Calculated properties

crystal	system	functional	remark	result
the aqueous cleavage of the Sn-O bond of Sn(OH)3-OSn(OH)3 (a cluster model of SnO2) by NH2OH (by its O)	3 further explicit waters, etchant at 1 mol/L, a path on which the metal first binds the new group	ωB97M-V/C-PCM//B3LYP-D4	this method missed its lab check; includes the metal's uptake of water; the metal may hold too few waters; forms with a further bridge, which can be much lower, were left out	Gibbs energy of the reactant complex relative to the separated reactants (25 °C) -100.4 kJ/mol; Gibbs energy of the first transition state relative to the separated reactants (Sn-O forms, 25 °C) -61.3 kJ/mol; Gibbs energy of the first intermediate relative to the separated reactants (with the bond whole and a new group other than water on the metal, 25 °C) -69.4 kJ/mol; Gibbs energy of the second transition state relative to the separated reactants (2 H transfers, 25 °C) -66.9 kJ/mol; Gibbs energy of the second intermediate relative to the separated reactants (with the bond whole and a new group other than water on the metal, 25 °C) -111.9 kJ/mol; Gibbs energy of the third transition state relative to the separated reactants (2 H transfers, 25 °C) -46.2 kJ/mol
the aqueous oxidation of the Si-H bond of SiHF2-H by HO2⁻	3 further explicit waters, etchant at 1 mol/L, multistep oxidation	r2SCAN-D4/SMD//B3LYP-D4	this method missed its lab check	Gibbs energy of the reactant complex relative to the separated reactants (25 °C) 19.4 kJ/mol; Gibbs energy of the first intermediate relative to the separated reactants (adduct, 25 °C) -53.1 kJ/mol; Gibbs energy of the second intermediate relative to the separated reactants (adduct, 25 °C) 2.0 kJ/mol; Gibbs energy of the third transition state relative to the separated reactants (Si-O forms and Si-O breaks, 25 °C) 24.9 kJ/mol; Gibbs energy of the third intermediate relative to the separated reactants (adduct, 25 °C) -0.5 kJ/mol; Gibbs energy of the fourth transition state relative to the separated reactants (4 H transfers, 25 °C) 3.4 kJ/mol
aqueous cleavage of the B-O bond of B(OH)2-OSi(OH)3 (a cluster model of borosilicate glass) by acetic acid	3 further explicit waters, etchant at 1 mol/L, associative path	LC-ωPBE-D3(BJ)/SMD//B3LYP-D4	this method missed its lab check	Gibbs energy of the reactant complex relative to the separated reactants (25 °C) 17.5 kJ/mol; Gibbs energy of the first transition state relative to the separated reactants (B-O forms and H transfer, 25 °C) 45.8 kJ/mol; Gibbs energy of the first intermediate relative to the separated reactants (adduct, 25 °C) 45.9 kJ/mol; Gibbs energy of the second intermediate relative to the separated reactants (adduct, 25 °C) 52.7 kJ/mol; Gibbs energy of the third transition state relative to the separated reactants (B-O breaks, 25 °C) 65.0 kJ/mol; Gibbs energy of the product complex relative to the separated reactants (25 °C) 49.8 kJ/mol
the aqueous oxidation of the Si-Si bond of SiH2-SiH2 in the ring SiH2(SiH2)3 (a cluster model of amorphous silicon) by H2O2	3 further explicit waters, etchant at 1 mol/L, one-step oxidation	ωB97M-V/SMD//B3LYP-D4	this method missed its lab check	Gibbs energy of the reactant complex relative to the separated reactants (25 °C) 26.0 kJ/mol; Gibbs energy of the transition state relative to the separated reactants (2 Si-O bonds form, Si-Si breaks, O-O breaks and 3 H transfers, 25 °C) 116.2 kJ/mol; Gibbs energy of the product complex relative to the separated reactants (25 °C) -501.7 kJ/mol